First-principles data

formula; symmetry; functional; result
germanium telluride (GeTe); Pmmn; r2SCAN+rVV10; nearest neighbours (Ge–Te) 2.83 Å
SrPtGe2; Cmcm; r2SCAN; "interband ε2 (0.5 eV) 52; interband ε2 (0.75 eV) 27; interband ε2 (1 eV) 22; interband ε2 (1.25 eV) 17; interband ε2 (1.5 eV) 14; interband ε2 (2 eV) 12"